Simulation summary

[r²SCAN+rVV10] centrosymmetric orthorhombic HfO2 (Pbcn), film constrained in plane to the (011) net of the polar phase, biaxially strained by +2%, in its own energetically favored orientation: effective coordination number (ECN) of Hf = 5.9, average length of bonds to Hf = 2.077 Å, effective coordination number (ECN) of O = 2.9, average length of bonds to O = 2.078 Å
[rev-vdW-DF2] Si(001)-(2×1):H surface (termination intact outside the sites involved), band of the symmetric Ge-H stretch of GeH3 bonded to Ge (2 modes per cell) at the reacting site after the step Ge2H6(g) → GeH3* + GeH3* (at the two atoms of one dimer (bare Ge and bare Ge)), in-plane cell area of 2.4 nm² (remark: the product may have lower forms): harmonic vibrational frequency (intensity-weighted average) = 2037 1/cm
[transition-state theory on rev-vdW-DF2//r²SCAN+rVV10] amorphous SiO2 surface with an OH density of 4.1 nm⁻², reaction [C2H2N3]* + Ru(EtCp)2 → EtCp* + [C2H2N3]Ru(EtCp) (Ru(EtCp)2 = bis(ethylcyclopentadienyl)ruthenium) at a full inhibitor layer of 1,2,4-triazole (bound by triazole + OH* → C2H2N3* + H2O; 3.4 per nm²), surface cell area 1.45 nm², p = 10 Pa (remark: not checked against measurements; a higher saddle may lie on the way; from a constrained structure, not a true saddle; one patch of a glass that a learned potential made; the by-product is still bonded; the slab has a lower form; with estimated vibrations): log10(net TOF / s⁻¹) at 150 °C, without competing reactions = -32.8, log10(net TOF / s⁻¹) at 250 °C, without competing reactions = -27.2, log10(net TOF / s⁻¹) at 350 °C, without competing reactions = -23.3
[r²SCAN+rVV10] amorphous Si3N4 with surface densities of 4.3 NH2 and 4.3 NH per nm², reaction N-H* + Ru(tmm)(CO)3 → N-Ru(CO)3(tmm·H)* (Ru(tmm)(CO)3 = tricarbonyl(trimethylenemethane)ruthenium) at a full inhibitor layer of butanoic acid (bound by nPrCOOH + NH2* → C4H7O2* + NH3; 4.3 per nm²), A = 1.16 nm² per cell (remark: not checked against measurements; from a constrained structure, not a true saddle; its edge-sharing tetrahedra may be unusually reactive; one patch of a glass that a learned potential made; the slab has a lower form; the true top may be higher): energy of the transition state with respect to the separated reactants = 1.89 eV, activation energy Ea referenced to the adsorbed state = 2.45 eV, ETS(inhibited) − ETS(uninhibited), each at its best site = 1.51 eV